* reduced-density amorphous InGaZnO₄ (ρ = 5.24 g cm⁻³), O atom (bonded to 1 In and 2 Ga; 3.04 Å from the defect) at interstitial H (charge -1; as H on metal; nearest metals In at 1.8 Å, In at 1.9 Å, Zn at 2.6 Å, Ga at 2.8 Å and In at 3.4 Å): r2SCAN (remark: such values missed their lab check; a learned potential made the glass; usually not the lowest form at this charge; includes a lasting rearrangement of the glass) oxygen-17 quadrupolar coupling C_Q 4.75 MHz, quadrupolar asymmetry 0.39